Calculated properties

We ran LDA on In2Ga2SSe3 (Cm) (remark: doubtful: it includes the strain energy of another functional's geometry) and found that its ΔE<sub>f</sub> is -0.5 eV per atom. As measured, unstrained La2O3 (P-3m1) has a band gap of 5.4 eV. We ran LDA (VWN) on hexagonal lanthanum sesquioxide (P-3m1) (-1% uniaxial strain along [1-100]) and found that its calculated band-gap energy is 3.7 eV. When LiMnO2 (P2/c) is calculated with r2SCANh, the calculated band-gap energy is 2.8 eV. When Zr<sub>3</sub>PtAl<sub>3</sub>Si<sub>2</sub> (P-62m) is calculated with r2SCAN, the average volume per atom is 17 Å^3/atom. We ran SevenNet-l3i5+D3(BJ) (machine-learned potential) on Ba<sub>2</sub>YO<sub>3</sub>F (P4/nmm) (remark: without LO-TO splitting) and found that its ω<sub>max</sub>(Γ) is 571 cm-1. We ran optB86b-vdW+SOC on Pd<sub>3</sub>O<sub>4</sub> (Cmmm) and found that its density of states within about 0.4 eV of the Fermi energy is 0.485 states/eV per atom. When Sn<sub>2</sub>Ge<sub>3</sub>C (P3m1) (-1.2% biaxial strain in the (10-10) plane) is calculated with r2SCAN, the average volume per atom is 22 Å^3/atom. We ran r2SCAN on NaErO<sub>2</sub> (I4<sub>1</sub>/amd) and found that its ΔE<sub>f</sub> is -3.0 eV per atom.